Simulation summary

Crystal & Space group & Method & Remark & Top optical phonon [cm-1] \\
\hline
L12 YPt$_{3}$ & Pm$\bar{3}$m, No. 221 & PBEsol & without LO-TO splitting & 202 \\